Calculated properties

At the HSE06 level, the H interstitial next to an Al-on-Hf substitution in baddeleyite-type HfO2 (charge +1, spin 1/2, about C1 symmetry, nucleus: Hf with 7 O at 2.03 to 2.20 Å, 2.2 Å from the atom with the most spin) (remark: a lower, rearranged state exists; the isotropic part lacks core polarization) shows an A_iso(¹⁷⁷Hf) of -15.6 MHz and a dipolar ¹⁷⁷Hf hyperfine coupling constant T (A∥ = a_iso + 2T) of -0.62 MHz.